According to GGA-PBE, tetragonal perovskite strontium hafnate has a magnetic moment per atom of 0.0 μB/atom.